Computed values

| crystal | symmetry | method | computed least direct gap [eV] |
|---|---|---|---|
| AuSbTe | Pc, No. 7 | HSE06 | 0.92 |
| NBrO₃ | Cm, No. 8 | r2SCAN+D4 | 2.87 |